Simulation summary

Calculations on NbW$_{3}$ (Immm, No. 71) with r²SCAN yield a root-mean-square Fermi velocity of 9.05 10⁵ m/s.